First-principles data

| crystal | case | theory | remark | ground-state Bader charge of Ir [e] | final-state Bader charge of Ir, including the core-hole charge [e] |
|---|---|---|---|---|---|
| adsorbate-free Ir(111) | surface Ir atom (bonded to 2 H and 9 Ir; level with the adsorbate-free surface's top heavy atom) beside reacted trisilylamine (split into H3NSi3 (on Ir) and 6 × H (on Ir)), surface concentration Γ = 0.98 nm⁻² | r2SCAN on r2SCAN+rVV10 geometries | other products may be lower | -0.01 | -0.16 |